- ordered In₀.₅Ga₀.₅S₀.₅Te₀.₅ (R3m), freestanding sheet, 1 layer: optB88-vdW electron effective mass 0.18 m_e
- SrLu2F8 (C2/m): TASK electron effective mass 1.38 m_e
- ordered BiSbS₁.₅Se₁.₅ (Pmc2₁), freestanding sheet, 2 layers: r²SCAN+D3(BJ) electron effective mass 0.25 m_e
- Ba₆PtS₅ (C2/m): r²SCAN+rVV10 (remark: doubtful) electron effective mass 1.29 m_e